{"compound": "GaLaSe2", "space_group": "R-3m", "method": "r2SCAN+rVV10", "total magnetic moment per atom [μ_B/atom]": 0.00}
{"compound": "RuGd3O7", "space_group": "Cmcm", "method": "r2SCAN", "total magnetic moment per atom [μ_B/atom]": 0.00}